Calculated properties

Q: What does r2SCAN+rVV10 give for ferroelectric Pca21-phase HfO2 with uncompensated V_O (3.12% of O sites) (stress-free, Hf32O62 cell, uniform polarization reversal with oxygen crossing the cation planes, through Pbcm) (remark: not checked against measurements)?
A: The ΔEsw (switching barrier) is 146.4 meV per formula unit, the energy difference between the reversed and initial states at fixed dopant positions is 0.0 meV per formula unit and the spontaneous polarisation along c, taken as half the switched charge is 66.9 μC/cm².

Q: What does HSE06 on r2SCAN geometries give for an In atom (neighbours O at 2.04, 2.10, 2.13, 2.15 and 2.28 Å; nearest metal Zn at 2.91 Å; 2.52 Å from the defect) at interstitial H (charge 0; as H on metal; nearest metals Zn at 1.7 Å, In at 2.5 Å, Zn at 3.1 Å, In at 3.1 Å and In at 3.3 Å) in amorphous multicomponent oxide with In, Ga and Zn cations in a mole ratio of 5:1:6 (remark: a learned potential made the glass; the structure isn't a minimum in HSE06; this method's Ga and In couplings were 30 to 70% too small in two measured radicals; the isotropic part lacks core polarization; this form is never the stable one in HSE06)?
A: The Fermi contact term for ¹¹⁵In is -102 MHz, the ¹¹⁵In hyperfine coupling tensor principal component (smallest in magnitude) is -89.0 MHz, the middle eigenvalue of the In-115 hyperfine matrix (ordered by magnitude) is -107 MHz and the principal value of A(¹¹⁵In) with the largest magnitude is -109 MHz.

Task: estimate the r2SCAN+rVV10 result for wurtzite Al0.67Sc0.33N with Be on 8.33% of the cation sites and O on 8.33% of the anion sites (stress-free, one quasi-random Al28Sc16Be4N44O4 cell, single domain) (remark: not checked against measurements).
Answer: elastic tensor component C11 277 GPa, elastic tensor component C12 133 GPa, elastic tensor component C13 113 GPa, elastic tensor component C33 193 GPa and elastic tensor component C44 95 GPa

Q: What does RPBE on rescaled r2SCAN geometries give for a substrate-free layer, 0.4 nm thick, parallel to the (100) plane of Al (Fm-3m, #225) (2 atomic layers, 300 K, current along [001]) (remark: not checked against measurements)?
A: The G_ball/W is 8.91 G₀/nm, the Sharvin conductance per unit area is 1.70 ×10¹⁵ S/m², the ballistic G/A as a fraction of the bulk value is 1.11 and the CRTA conductivity divided by the bulk value at identical τ is 0.976.

Q: What does PBEsol give for Cu→Al substitution (Cu in place of Al) at the Σ3 (112)[1-10] symmetric tilt GB in CsCl-structure NiAl (one solute atom per 0.80 nm²) (remark: not checked against measurements)?
A: The solute segregation energy to the energetically preferred site from a substitutional site in bulk NiAl (negative if bound) is -0.33 eV.

Task: estimate the HISS result for O-vacancy defect near the interface of an amorphous HfO2 film on amorphous InGa3Zn2O8 (5.5 Å into the amorphous HfO2 from interface 2, total charge +1, reaction: H in the O vacancy → the vacancy + H on a nearby anion) (remark: one path at one site in one model; not checked against measurements).
Answer: Ea,fwd 2.37 eV, activation energy of the reverse reaction 0.36 eV and reaction energy, ΔE 2.01 eV

Task: estimate the RPBE result for diffusion of the Rh vacancy along the coincidence interface of RhAl(110) with O-terminated α-quartz SiO2(0001) (matched at 10:6 surface cells, rotated by 0°, SiO2 strained by 0.9% and -1.1%) (remark: the same calculation in r2SCAN missed its lab check; an idealized interface; metastable, as the host can rebuild around the defect).
Answer: activation energy for migration along [001] 2.54 eV, activation energy for migration along [1-10] 2.59 eV, migration barrier along the easiest direction, referenced to bulk -0.65 eV and migration barrier in the easiest direction minus the bulk's, plus the segregation energy -2.30 eV

Q: What does DD-RSH-CAM give for nitrogen in an interstitial position in α-SnO (P4/nmm, #129) (remark: a further charge may be stable; a lower state may be missing; this method missed its lab check)?
A: The most positive stable charge is 0.00 e and the lowest thermodynamically stable charge state is -1 e.